compound  symmetry  method  remark  enthalpy of mixing ΔH_mix from the Cm end members Ga₃AlO₆ and Ga₃InO₆ [meV per atom]
Ga6AlInO12  P1  r2SCAN+D3(BJ)  doubtful: it includes the strain energy of another functional's geometry  -18.46